ZrTaPtGe2 [#8]
functional: hybrid DFT (HSE06)
remark: doubtful: the cell and its end members may not have kept one structure
energy of mixing ΔE_mix (reference states: Zr2PtGe2 and Ta2PtGe2, both in space group C2/m): 25.05 meV per atom